Computed values

Pb2SnTiO6 (P4/mmm), at 12 GPa | GGA-PBEsol | lattice constant a: 5.536 Å | lattice constant c: 3.933 Å | density: 9.325 g/cm³ | mean distance to the nearest neighbour: 2.097 Å | shortest distance from Sn to its first shell of neighbours: 1.967 Å | longest distance from Sn to its first shell of neighbours: 2.007 Å
VRbCl3 (P6_3/mmc), +1.5% biaxial strain parallel to (0001) | GGA-PBEsol | largest spin moment on one atom: 2.492 μB; vs measured: unstrained VRbCl3 (P63/mmc): ordered moment 2.3 μB (for V, extrapolated to 0 K)
NbTiHfN3 (P3m1) | SevenNet-l3i5 (machine-learned potential) | energy of formation: -1.48 eV/atom
ordered Ta0.5Nb0.5MoS4 (Imm2), -1% biaxial strain parallel to (010) | rev-vdW-DF2 | volume: 18.2 Å³/atom
WTeMo2O12 (Cm), -1% biaxial strain parallel to (001) | optB88-vdW (remark: doubtful) | hole mass (harmonic mean over directions): 1.573 m_e
AlGe2TaO6 (Fm-3m), P = 7.5 GPa | GGA-PBEsol | hole mass (harmonic mean over directions): 0.399 m_e
Zn3Cd4BeTe8 (Pm) | PBE+D3(BJ) (remark: doubtful: it includes the strain energy of another functional's geometry) | energy of formation: -0.19 eV/atom
calcium selenide (Fm-3m) | MS2 | volume: 26.2 Å³/atom
Mo2WZrN4 (P2/m), -2% biaxial strain parallel to (010) | GGA-PBEsol | calculated band gap: 0.00 eV
AuCoGe2 (Pmn2_1) | PET-OMat-S (machine-learned potential) | volume: 16.0 Å³/atom
HgNdMgNa (F-43m), uniaxial strain ε = +2% along [001] | GGA-PBEsol (remark: not the ground state) | net moment: 1.03 μB/atom
ReSnS2Se2 (P3m1) | PBE+D3(BJ) | volume: 20.9 Å³/atom